DFT results

* In2SeTe, neutral antisite Te on the Se sublattice (Te_Se) in a sheet, supercell size: 36 atoms: hybrid DFT (HSE06) calculated widest DOS gap near the Fermi level EF 2.022 eV, calculated highest occupied to lowest unoccupied eigenvalue gap 2.022 eV
* orthorhombic Al2BaS2Se2 in Cccm, O substitutional on S (O_S), 1 out of 8: hybrid DFT (HSE06) calculated widest DOS gap near the Fermi level EF 4.230 eV, calculated highest occupied to lowest unoccupied eigenvalue gap 4.230 eV